| Crystal | Space group | Method | Permittivity at 633 nm (ε1) | Permittivity at 633 nm (ε2) |
|---|---|---|---|---|
| orthorhombic Co₅Si | Cmmm | r²SCAN | -4.4 | 18 |
| marcasite-type ruthenium dinitride | - | r²SCAN | -2.2 | 28 |
| tetragonal Rh₅GaAl₄ | P4/mmm | r²SCAN | 1.6 | 14 |
| Y2Pd8As | P4/mmm | r²SCAN | 4.5 | 26 |
| RuOF | P41212 | r²SCAN | 2.3 | 6.1 |
| hexagonal Cu₅Zn | P6̄2m | r²SCAN | -18 | 10 |
| bcc palladium | - | r²SCAN | -17 | 14 |
| La6CS5 | C2/m | r²SCAN | 0.90 | 2.9 |
| Hf2ZnAs | P21/m | r²SCAN | 4.2 | 18 |
| ScZrAl2 | Cmmm | r²SCAN | -1.3 | 19 |
| orthorhombic MoAlB₄ | Immm | r²SCAN | 4.0 | 10 |
| PdSiTe4 | C2/m | r2SCAN+rVV10 | 0.33 | 26 |
| SrMg6Zn6 | Immm | r²SCAN | -26 | 21 |
| hexagonal ScZr₂ | P6/mmm | r²SCAN | 5.7 | 22 |
| monoclinic YPd₄Sn₃ | Pm | r²SCAN | -8.1 | 17 |
| hexagonal LaPtGa | P6̄m2 | r²SCAN | -8.3 | 12 |